r2SCAN+U gives cubic indium oxide a net moment of 0.0 μB per atom.